Ba2CaCu2ZnO6 in P4/mmm by r2SCAN meta-GGA -> mean atomic volume 15 Å³ per atom
CaLa3Fe in Pm-3m by r2SCAN meta-GGA -> mean atomic volume 35 Å³ per atom
LaIn2 in Imma by r2SCAN meta-GGA -> mean atomic volume 28 Å³ per atom
Nb3I7Br in Cm by r²SCAN+rVV10 -> mean atomic volume 32 Å³ per atom
Na2UZr2Se6 in C2/m by r²SCAN+rVV10 -> mean atomic volume 25 Å³ per atom
Ra2MgCl6 in P2_1/c by r²SCAN+rVV10 -> mean atomic volume 27 Å³ per atom
PdPt7Ge2Bi2 in I4/mmm by r2SCAN meta-GGA -> mean atomic volume 20 Å³ per atom
Zr4C2SeS in P-6m2 by r2SCAN meta-GGA -> mean atomic volume 16 Å³ per atom
HfTi2AlN in P4/mmm by r2SCAN meta-GGA -> mean atomic volume 15 Å³ per atom
Tl2Cd2UO6 in C2/m by r2SCAN meta-GGA -> mean atomic volume 17 Å³ per atom
astatine iodide in Cmcm by r²SCAN+rVV10 -> mean atomic volume 44 Å³ per atom
HfPt4Al3 in R-3m by r2SCAN meta-GGA -> mean atomic volume 16 Å³ per atom